Computed values

Calculations on an O vacancy with added 2 H near the interface of orthorhombic Hf0.5Zr0.5O2(100) on amorphous Al2O3 (0.0 Å into the amorphous Al2O3 from interface 1) with HSE06 hybrid DFT (remark: one site in one model; the passivant doesn't stay bonded at the defect; its depth differs with its charge; this method missed its lab check) yield an a_iso (177Hf, atom with the most spin, q = +3) of 234.3 MHz.
With HSE06 hybrid DFT, we obtain for Hf on Si's site near the interface of monoclinic HfO2(001) on amorphous SiO2 (0.9 Å into the amorphous SiO2 from interface 2, at a site bonded to 4 O) (remark: one site in one model; this method missed its lab check) an a_iso (177Hf, atom with the most spin, q = -1) of 359.6 MHz.